DFT results

r²SCAN+SOC gives ZnMn<sub>2</sub>Sc<sub>6</sub> (Immm, No. 71) a magnetic anisotropy constant of 0.056 MJ/m³, a magnetic anisotropy energy of 0.033 meV per magnetic atom, a magnetic anisotropy field of 0.54 T, a magnetic hardness parameter of 1.03 and a bound on the energy product of 13 kJ/m³.
r²SCAN+SOC gives Mn<sub>2</sub>Zr<sub>2</sub>Si<sub>2</sub>C (C2/m, No. 12) a magnetic anisotropy constant of 0.60 MJ/m³ and a magnetic anisotropy energy of 0.18 meV per magnetic atom.
r²SCAN+SOC gives Pt<sub>6</sub>Rh<sub>2</sub>Ni (C2/m, No. 12) a magnetic anisotropy constant of 2.10 MJ/m³, a magnetic anisotropy energy of 0.57 meV per magnetic atom, a magnetic anisotropy field of 13 T, a magnetic hardness parameter of 3.98 and a bound on the energy product of 33 kJ/m³.
r²SCAN+SOC gives GaIrMn<sub>2</sub> (P4/mmm, No. 123) a magnetic anisotropy constant of -3.98 MJ/m³ and a magnetic anisotropy energy of -0.70 meV per magnetic atom.